Simulation summary

Task: estimate the SevenNet-l3i5 (machine-learned potential) result for Ni7Si (space group Fm-3m, #225).
Answer: B0 183 GPa